| formula | symmetry | system | functional | result | observed |
|---|---|---|---|---|---|
| In2PAs | Pmm2 | neutral P vacancy (site 3 of 3), 24-atom cell, from the pure elements | DFT-PBE | formation energy 2.1 eV | - |
| ordered Si0.25Ge0.75O2 | P1 | - | DFT-PBEsol | mean electronic relative permittivity 2.315; long-wavelength refractive index (mean over directions) 1.522 | - |
| 3R-tungsten disulphide | R3m | 2D sheet, number of layers: 2 | SevenNet-0+D3(BJ) (machine-learned potential) | cleavage energy 0.5 J/m2 | - |
| α-cristobalite silicon dioxide(100) surface | P4_12_12 | t_film = 5.0 Å | DFT-PBE | surface energy 0.8 J/m2 | SiO2 (phase not stated): mean surface energy 0.307 J/m² (silica) |